- Al5As2P3 (space group R3m): r²SCAN lattice constant a 3.930 Å, lattice constant c 48.13 Å, density 2.923 g/cm³, mean distance to the nearest neighbour 2.392 Å, shortest distance from Al to its first shell of neighbours 2.373 Å, longest distance from Al to its first shell of neighbours 2.454 Å
- GeO4Zr (space group Cmmm): LDA hole mass (harmonic mean over directions) 1.693 m_e
- Pd7Ti (space group Fm-3m), +1.5% biaxial strain in the (001) plane: r²SCAN volume 15.0 Å³/atom
- BrCl5Cs2Pb2 (space group Cm): PET-OMat-S (machine-learned potential) bulk modulus 17 GPa
- GeRu4Zn2Zr (space group P4/mmm): PBEsol resistivity at 300 K 23.1 μΩ cm
- RbAgMgCl4 (space group I4mm), on the lattice of RbKMgCl4: r²SCAN (remark: without LO-TO splitting) highest zone-center phonon 325 cm-1
- SnHgS2 (space group R3m): PBEsol volume 25.4 Å³/atom
- Ca4In (space group I4/m): HSE06 formation energy -0.20 eV/atom